Computed values

bare (111)-oriented palladium surface, surface Pd atom (bonded to 9 Pd, and to Hf of the adsorbate; level with the adsorbate-free surface's top heavy atom; one of 2 alike) beside intact adsorbed Hf(NMe2)4, coverage 0.95 per nm² | PBEsol ΔSCF on r2SCAN+rVV10 geometries (remark: its lab check passed, but had no case like this) | core-level Pd 3d5/2 binding energy (from the Fermi level, calibrated to one measured line): 335.25 eV | core-level Pd 3d5/2 binding-energy shift (relative to the substrate's own line): 0.17 eV